| crystal | space group | system | method | remark | result |
|---|---|---|---|---|---|
| Li₂NaPb | Fm3̄m | - | MACE-MPA-0 (machine-learned potential) | - | volume 22.1 Å³ per atom |
| Ti₄VN₅ | R3̄m | - | LDA | doubtful: it includes the strain energy of another functional's geometry | formation energy -2.26 eV per atom |
| zirconium tetrachloride | P2/c | -3.6% biaxial strain in the (001) plane, other dimensions held | PBE+D3(BJ) | - | energy relative to the unstrained cell 8.135 meV/atom; mean in-plane stress, positive in tension -1.296 GPa |
| double perovskite strontium cobalt tungstate | I4/m | - | rSCAN | - | net magnetic moment 0.30 μB per atom |
| Ni3AgBi | P-6m2 | on the lattice of Ni3InBi | r2SCAN+rVV10 | - | density of states within about 0.2 eV of the Fermi level 0.723 states/eV per atom |
| zirconium disilicide | Fddd | on the lattice of TiSi2 | PBEsol | - | mean distance to the nearest neighbour 2.513 Å; mean distance from the Zr site to its 10 nearest neighbours 2.663 Å |
| MoCoSi | F4̄3m | - | LDA | - | mean Fermi velocity 1.846 10⁵ m/s |
| InTeI | - | sheet | HSE06@PBE | - | calculated band gap 2.72 eV |
| MgSiN2 | R-3m | - | PBE | - | volume 8.7 Å³ per atom |
| CdZnSn₂O₆ | R3 | -0.75% biaxial strain in the (10-10) plane | PBEsol | - | mean electron effective mass 0.18 electron masses |
| Ge₃Si₅C₄ | Pm | at 15 GPa | GFN1-xTB (tight binding) | doubtful: it relaxed to a cell whose proportions differ from the given one's by over 8% | volume 12.6 Å³ per atom |
| PbBi2TiO6 | R3 | +1% biaxial strain in the (0001) plane | PBEsol | - | volume 14.9 Å³ per atom |
| Ge₄SSe₃ | P4/mmm | - | PBEsol | - | lowest optical phonon at the zone centre (negative if imaginary) -99.32 cm⁻¹ |
| ZnO | - | sheet, +3% biaxial strain in its plane | PBE+D3 | - | ionization potential 4.53 eV |
| MnP-type nickel monosilicide | - | +0.5% uniaxial strain along [010] | LDA (VWN) | - | density of states within about 0.2 eV of the Fermi level 0.253 states/eV per atom |
| pyrite-type magnesium ditelluride | - | -1.5% biaxial strain in the (111) plane | LDA | - | calculated smallest direct gap 0.882 eV |